Computed values

Task: estimate the r²SCAN result for CaLaMgH7 (I4mm).
Answer: enthalpy of formation -0.51 eV/atom

Q: What does r²SCAN+rVV10 give for HgHfO3 (R-3c)?
A: The enthalpy of formation is -2.43 eV/atom.

Task: estimate the r²SCAN result for LiSrVO4 (P21/c).
Answer: enthalpy of formation -2.89 eV/atom

Task: estimate the r²SCAN result for Na3Co2SbO6 (C2/m).
Answer: enthalpy of formation -1.62 eV/atom